Computed values

| formula | symmetry | case | theory | result |
|---|---|---|---|---|
| HfSnO4 | Cmmm | -1.2% uniaxial strain along [100] | GW (G₀W₀@PBEsol) | calculated Eg (direct) 4.070 eV |
| VBe4NaO7 | P63mc, No. 186 | - | PBE+U | magnetic moment per atom 0.0 μB/atom |
| tetragonal SrHfO3 | I4/mcm | - | SevenNet-0 (machine-learned potential) | mean atomic volume 14 Å³ per atom |
| PbK4I6 | Pbam, No. 55 | - | MACE-MPA-0 (machine-learned potential) | G_Hill 2.49 GPa; Young's modulus (Voigt–Reuss–Hill average) 6.82 GPa; Poisson's ratio (Voigt–Reuss–Hill average) 0.371; aggregate compressional wave velocity VP 1.785 km s⁻¹; polycrystalline transverse sound velocity 0.808 km s⁻¹; elastic-constant Debye temperature TD 76.50 K |